## monoclinic GeSiN2O (Cc, #9), (010)-oriented surface, 8.5 Å thick film
GGA-PBEsol results
electron affinity: 4.25 eV

## hexagonal Hf2S (dihafnium sulfide) (P63/mmc, #194), neutral S vacancy (VS), 24-site supercell, μ_S at the S-rich limit
GGA-PBE results
energy of formation: 4.09 eV

## HfSTe, Bi substituting for Te in a sheet, 8.33% Bi
GGA-PBE results
remark: doubtful
work function Φ: 4.75 eV

## cubic Ga3BAs4 (P-43m, #215)
GGA-PBE results
remark: doubtful
static dielectric constant ε_0: 18.0

## hexagonal HfSiC2 (P63mc, #186), (10-10)-oriented surface, 8.8 Å thick film
HSE06@PBE results
calculated band gap: 1.23 eV

## Rh3Te2 (Cmcm), Br substituting for Te (7-fold site), 12.5% Br
GGA-PBEsol results
unit-cell edge length a: 3.700 Å
b-axis length: 12.29 Å
c-axis lattice parameter: 7.728 Å
avg. dopant–NN distance (7 neighbors): 2.662 Å
atomic volume change ΔΩ/Ω_0: -0.347 %

## monoclinic ordered MoS1.25Te0.75 (Pm, #6)
PET-MAD-S 1.6+D3(BJ) (machine-learned potential) results
V/N: 20.7 A^3/atom

## ε-dititanium nitride (P42/mnm, #136), (100)-oriented surface, 14.9 Å thick film
GGA-PBE results
work function Φ: 3.28 eV

## orthorhombic ordered BaGe0.5Si0.5 (Amm2, #38), (010)-oriented surface, 7.5 Å thick film
GGA-PBEsol results
mean NN distance: 2.928 Å
height difference between the highest and lowest nuclei in the film: 4.852 Å
shortest nearest-neighbor distance: 2.487 Å

## Al3In2Ga3N8 (P-4)
GGA-PBE results
V/N: 12.3 A^3/atom

## tetragonal PbSnO2 (P4mm, #99), nanosheet, 3-layer slab
PBE0@PBE results
calculated band gap: 1.66 eV

## monoclinic ordered Zr0.5Ti0.5Se2 (P2/m, #10), Bi substituting for Zr (BiZr), biaxial ε_∥ = +2.4% on (100), doping level 1/4
SevenNet-0 (machine-learned potential) results
remark: doubtful: it includes the strain energy of another functional's geometry
ΔE_sub: 3.48 eV